Calculated properties

HSE06 predicts that HfRu2Ge in Fm-3m has a calculated E_gap of 0.5 eV.
MACE-MPA-0 (machine-learned potential) predicts that YLuH4 in P4/nmm (2 + 2 superlattice) has a shear modulus (VRH average) of 62.77 GPa, an E_Hill of 154.6 GPa, an isotropic Poisson ratio (VRH) of 0.231, a longitudinal sound speed in the polycrystalline material of 5.198 km s⁻¹, a vt (polycrystal) of 3.073 km s⁻¹ and a Debye temperature from elastic constants of 453.6 K.
r2SCAN predicts that BaAuInGe2 in I4mm has a phonon-limited basal-plane resistivity at 300 K of 14.39 μΩ-cm, a phonon resistivity ρph parallel to c at T = 300 K of 30.13 μΩ-cm, an electron-phonon coupling parameter of 0.433 and a mean free path of electrons at 300 K of 9.916 nm.
SevenNet-l3i5 (machine-learned potential) predicts that intermetallic Fe2Pd3Cu in P4/mmm has an atomic volume of 14 Å3/atom.
LDA gives Ge1 Hg2 P4 Si1 in I-4 a formation energy per atom of -0.1 eV atom⁻¹.
PBEsol predicts that Cs4AuCuAs2 (cesium gold copper arsenide) in C2/m has an atomic volume of 34 Å3/atom.
r2SCAN predicts that As4 Ga3 In2 Sb1 in R3m ((0001) biaxial strain, ε = +2%) has a strain component in the direction normal to (0001) of -0.968 %.
rVV10 predicts that C1 Se2 Ta1 V1 in P3m1 ((11-20) biaxial strain, ε = +0.75%) (remark: without LO-TO splitting) has a maximum zone-center phonon frequency (no LO-TO splitting) of 558 cm^-1.
LDA predicts that CuNiO2 (copper nickel oxide) in C2/m ((001) biaxial strain, ε = -0.5%) has a net spin moment of 0.2 μB per atom.
SCAN gives C1 Mo2 N3 Ta2 in Pmm2 a near-Fermi-level density of states (DOS, window half-width ≈ 0.2 eV) of 0.340 states/eV per atom.
PET-MAD-S 1.6 (machine-learned potential) gives Cd1 Hg1 S1 Te1 in Pmm2 ((001) biaxial strain, ε = -0.8%) an energy relative to the unstrained structure of 0.515 meV per atom and an average in-plane stress (tensile positive) of -0.343 GPa.
r²SCAN+D3(BJ) predicts that Be1 F1 H1 in I2_12_12_1 has a static relative permittivity of 4.
HSE06+D3(BJ) gives HfZrSnS6 (hafnium zirconium tin sulfide) in P312 a formation energy per atom of -1.4 eV atom⁻¹.
PBEsol gives ZrRu2Sb (zirconium ruthenium antimonide) in P4/mmm a near-Fermi-level density of states (DOS, window half-width ≈ 0.2 eV) of 0.388 states/eV per atom, an average Fermi velocity of 4.291 10⁵ m/s, a shear modulus (VRH average) of 78.17 GPa, an E_Hill of 208.2 GPa, an elastic stiffness constant C11 of 288.6 GPa and an elastic stiffness constant C12 of 163.5 GPa.
rVV10 gives Be3 O2 S1 in Cmc2_1 a shear modulus (VRH average) of 102.8 GPa, an E_Hill of 252.3 GPa, a highest phonon frequency at q = 0 for the cell used in the calculation of 734.5 cm^-1, a formation energy referenced to the P63mc phases of BeO and BeS of 200.5 meV per atom, an isotropic Poisson ratio (VRH) of 0.227 and a longitudinal sound speed in the polycrystalline material of 10.32 km s⁻¹.
r2SCAN gives Ca3SnTe4 (calcium tin telluride) in I-42m a me* of 0.72 m_e.
MACE-MPA-0 (machine-learned potential) gives LiSc2NbO6 (lithium scandium niobium oxide) in R3 an atomic volume of 12 Å3/atom.
PET-OMat-S (machine-learned potential) gives Pb4ZnS3Se2 in I4mm an atomic volume of 27 Å3/atom.
PBEsol gives C3 N1 Ti3 V1 in R3m a near-Fermi-level density of states (DOS, window half-width ≈ 0.2 eV) of 0.332 states/eV per atom, a shear modulus (VRH average) of 209.6 GPa, an E_Hill of 506.9 GPa, an elastic stiffness constant C11 of 560.9 GPa, an elastic stiffness constant C12 of 140.3 GPa and an elastic stiffness constant C13 of 168.5 GPa.
PBEsol gives Sc2MoO6 (scandium molybdenum oxide) in I-42m a Debye temperature from elastic constants of 519.6 K.
PBEsol+DMFT gives VCo3Se4 (vanadium cobalt selenide) in P-43m a largest paramagnetic-state d-shell local moment at long times of 0.534 μB and a maximum instantaneous local moment of a d shell of 1.837 μB.
r2SCAN gives In3 S2 Sc2 Te4 Y1 in C2 a me* of 1.07 m_e.
PBEsol gives Br1 Cl1 H2 O2 Pb1 Sr1 in Cm ([100] axis strained uniaxially by +2%) an atomic volume of 18 Å3/atom.
LDA gives Mg1 S1 Se1 Zn1 in P6_3mc a formation energy per atom of -1.1 eV atom⁻¹.